Simulation summary

| Compound | Space group | Case | Theory | Remark | Result |
|---|---|---|---|---|---|
| mullite-type Bi2Fe4O9 | - | - | r²SCAN+U | - | energy of the FM state above the lowest magnetic order (collinear or noncollinear) 197 meV per magnetic atom |
| C15b HfNi5 | - | - | OFR2 | - | volume 11.9 Å³/atom |
| MgPd2Sb | Fm-3m, #225 | - | the Boltzmann equation for a metal (r²SCAN, scaled by Ziman's formula, with PBEsol's spin-orbit correction) | - | electrical resistivity due to phonon scattering at 77 K in the Ziman approximation, using r2SCAN with any correction for spin-orbit interaction 7.22 micro-ohm cm |
| (110)-oriented Tm2Hg surface | Pnma, #62 | - | r²SCAN+rVV10 | - | vacuum work function 3.42 eV |
| ZrRh6Ge4 | P-6m2, #187 | - | r²SCAN | - | B0 210 GPa |
| CuGePS | R3m, #160 | - | r²SCAN+rVV10 | without scattering by electrons | κ_lat along the a axis at 300 K from the phonon Boltzmann equation in r2SCAN 21.34 W m⁻¹ K⁻¹; b-axis κl at T = 300 K obtained by solving the BTE with the r²SCAN functional 21.34 W m⁻¹ K⁻¹; c-axis lattice thermal conductivity at 300 K from the Boltzmann transport equation with r2SCAN 18.54 W m⁻¹ K⁻¹; Tr(κL)/3 of the isotopically pure material at 300 K (BTE, r2SCAN functional) 21.22 W m⁻¹ K⁻¹; LTC in the direction of easiest heat flow at 300 K from the phonon Boltzmann equation at the r2SCAN level 21.34 W m⁻¹ K⁻¹ |
| CrCo6Ga5 | Cmmm, #65 | - | r²SCAN | - | maximum local moment m_max 2.28 μ_B; magnetic polarization J 0.00 T; abs((N_↑ − N_↓)/(N_↑ + N_↓)) at EF 0.00 %; ferromagnetic stabilization energy relative to the lowest competing magnetic order -9 meV per magnetic atom |
| Nb2RuB2 | P4/mnc, #128 | - | r²SCAN | - | imaginary part of the interband dielectric function averaged over 800–2500 nm 44.2; mean absorption cross section per unit volume of a small sphere in water at wavelengths from 700 to 1350 nm 4.3 μm² per μm³; mean absorption cross section per unit volume of a small sphere in water at wavelengths from 400 to 700 nm 10.0 μm² per μm³ |
| Mn3WO6 | R-3, #148 | - | Boltzmann equation in r²SCAN+U | without scattering by spins | κL,max/κL,min at 300 K from the r²SCAN+U phonon BTE 1.16; r2SCAN+U BTE phonon thermal conductivity κph in the direction of poorest heat conduction at 300 K 1.85 W m⁻¹ K⁻¹; average lattice thermal conductivity at 300 K from the Boltzmann transport equation with r2SCAN+U 2.04 W m⁻¹ K⁻¹; average κ_lat (r2SCAN+U, 300 K, grain size 20 nm) 1.42 W m⁻¹ K⁻¹ |
| Cs4BaF6 | R-3c | - | r²SCAN | - | volume 25.9 Å³/atom |
| K2Ni3F8 | C2/m, #12 | - | r²SCAN+U | - | rigidity modulus 18 GPa; Young's modulus of elasticity 49 GPa |
| Rh2WO6 | P42/mnm, #136 | - | HSE | - | calculated energy gap 1.23 eV |
| (102)-oriented stannite-type Cu2ZnGeTe4 surface | - | - | r²SCAN | - | surface energy σ 0.39 J m-2 |
| NaErTi2O6 | Pmn21 | - | r²SCAN+rVV10 | - | rigidity modulus 94 GPa; Young's modulus of elasticity 241 GPa |
| ordered Sr0.5Ca0.5O2 | C2, #5 | - | r²SCAN | - | B0 86 GPa |
| Ca4Al6O12Te | I-43m, #217 | temperature: 300 | GGA-PBEsol | - | four-phonon scattering fraction for heat-carrying phonons at 300 K (BTE, PBEsol) 18.1 % |